First-principles data

Q: What does RPBE//rev-vdW-DF2 give for MoH* → Mo* + H* on Mo(321)?
A: The activation barrier from the adsorbed reactant is 0.13 eV.

Task: estimate the rev-vdW-DF2 result for the reaction Hacac* → acac* + H* on Ir(111) (Hacac: acetylacetone (enol), acac: acetylacetonate) (remark: this method missed its lab check).
Answer: activation barrier from the adsorbed reactant 0.50 eV and energy of the transition state relative to the gas-phase reactant -1.00 eV

Task: estimate the r²SCAN+rVV10//rev-vdW-DF2 result for the O-transfer step from adsorbed CH₃C(C)O to the Cu(111) surface, CH₃C(C)O* → CH₃CC* + O* (remark: the same calculation in rev-vdW-DF2 missed its lab check).
Answer: activation barrier from the adsorbed reactant 1.06 eV

Q: What does RPBE//rev-vdW-DF2 give for the reaction Mo(OH)Cl2* → MoCl2* + OH* on Mo/N-terminated β-Mo2N(001)?
A: The activation barrier from the adsorbed reactant is 0.55 eV.

Task: estimate the optB88-vdW//rev-vdW-DF2 result for the reaction CH2C(C)C* → CHC(C)C* + H* on Ru(10-15) (remark: the same calculation in rev-vdW-DF2 missed its lab check).
Answer: activation barrier from the adsorbed reactant 1.19 eV

Task: estimate the RPBE//rev-vdW-DF2 result for the reaction RuF4* → RuF3* + F* on Al-terminated RuAl(100) precovered with 5.6 CH3 per nm² (periodic surface cell of 1.07 square nanometres) (remark: the layer rearranges into a higher form than its reference, and a lower one may exist).
Answer: activation barrier from the adsorbed reactant 0.61 eV, reverse activation barrier from the separately adsorbed products 2.05 eV and energy of the transition state less that on the clean surface, both relative to the gas 2.26 eV

Q: What does r²SCAN+rVV10//rev-vdW-DF2 give for the elementary step *CH₃C(O)₂CHC(CH₃)O → *acac + *O over Rh(111) (acac: acetylacetonate) (remark: the same calculation in rev-vdW-DF2 missed its lab check; the slab's lower magnetic state isn't used)?
A: The activation barrier from the adsorbed reactant is 0.10 eV.

Q: What does rev-vdW-DF2 give for the reaction CCC* → C2* + C* on Al-terminated γ-TiAl(110) (remark: this method missed its lab check; the surface itself rearranges; a much lower path may exist)?
A: The activation barrier from the adsorbed reactant is 1.57 eV.

Task: estimate the rev-vdW-DF2 result for dissociation of adsorbed (CH₃)₃CN into CH₃C(CH₂)(CH₃)N* and H* on Al-terminated Al₃Ta(110) (remark: this method missed its lab check).
Answer: activation barrier from the adsorbed reactant 1.87 eV

Task: estimate the r²SCAN+rVV10//rev-vdW-DF2 result for HCl* → Cl* + H* on Si-terminated Mo₅Si₃(110) (remark: the same calculation in rev-vdW-DF2 missed its lab check).
Answer: activation barrier from the adsorbed reactant 0.08 eV and energy of the transition state relative to the gas-phase reactant -0.16 eV

Task: estimate the rev-vdW-DF2 result for the elementary step *Ti(NH₂)Br₃ → *Ti(HBr)(NH)Br₂ on the N/Ti-terminated (100) surface of TiN (remark: this method missed its lab check).
Answer: activation barrier from the adsorbed reactant 2.86 eV

Q: What does r²SCAN+rVV10//rev-vdW-DF2 give for N–O bond scission of NO* to N* + O* over the Ni/Si termination of NiSi(111) (remark: the same calculation in rev-vdW-DF2 missed its lab check)?
A: The activation barrier from the adsorbed reactant is 0.22 eV.

Q: What does rev-vdW-DF2 give for scission of surface-bound CH₂OH into surface-bound CH₂ and OH on Pt(111) (remark: this method missed its lab check)?
A: The activation barrier from the adsorbed reactant is 1.40 eV.

Task: estimate the rev-vdW-DF2 result for the splitting of surface-bound MoBr into surface-bound Mo and Br on (112)-oriented, Si-terminated tetragonal MoSi₂ predosed with oxygen to a surface density of 12.1 atoms/nm² (periodic surface cell of 1.24 square nanometres) (remark: this method missed its lab check on clean surfaces' barriers; the surface itself rearranges; the layer rearranges into a higher form than its reference, and a lower one may exist; the layer has a lower arrangement that the search missed; may include a further rebuilding of the surface).
Answer: activation barrier from the adsorbed reactant 0.22 eV

Task: estimate the RPBE//rev-vdW-DF2 result for the surface reaction SiBrCl₃(ads) → SiCl₃(ads) + Br(ads) on C49-TiSi₂(021) with Si termination (lattice parameters a < c < b) (remark: the saddle is mainly another motion than the bond's breaking; the reactant is unbound in this method, so this means little).
Answer: activation barrier from the adsorbed reactant 0.96 eV

Task: estimate the RPBE//rev-vdW-DF2 result for breakdown of AlH(CH₃) already adsorbed on Al/Ir-terminated IrAl(110) into AlH* and CH₃* (remark: a bond is so stretched that an adsorbate may be little more than its pieces; the barrier may be far too high, as the path may not begin at the reactant's lowest pose; an earlier saddle may be higher).
Answer: activation barrier from the adsorbed reactant 1.73 eV

Q: What does RPBE//rev-vdW-DF2 give for dissociation of adsorbed SiClF₂ into SiClF* and F* on Si-terminated Mo₃Si(110)?
A: The activation barrier from the adsorbed reactant is 0.60 eV.